Computed values

Formula & Case & Method & Remark & Electron affinity [eV] \\
\hline
GaSbSe$_{2}$Te & two-dimensional crystal & rSCAN & doubtful & 5.29 \\
Mo$_{3}$SSe$_{3}$Te$_{2}$ & two-dimensional crystal & revPBE & doubtful & 3.71 \\
InGaS2 & sheet, on the lattice of InGaSe2 & PBEsol & doubtful & 4.99 \\
lead bromide & two-dimensional crystal, biaxially strained in plane by +2.4% & PBEsol & - & 4.37 \\
As4P3Br3 & sheet & PBEsol & doubtful & 4.59 \\
yttrium sulfide & two-dimensional crystal, constrained to the Y$_{2}$Se$_{3}$ lattice & HSE06@PBE & - & 3.88 \\
antimony trisulfide & two-dimensional crystal & optB88-vdW & - & 4.43 \\
SrBrI & sheet & PBEsol & doubtful & 2.27 \\
SnPtSe$_{4}$ & two-dimensional crystal & BLYP & - & 4.43 \\
Sn$_{3}$Se$_{5}$S & two-dimensional crystal, biaxially strained in plane by +3% & r²SCAN+rVV10 & doubtful & 5.33 \\
rubidium fluoride & two-dimensional crystal & r2SCAN & - & 0.37 \\
ordered Hf$_{0.75}$Zr$_{0.25}$Se$_{2}$ & two-dimensional crystal & PBE0@PBE & - & 4.33 \\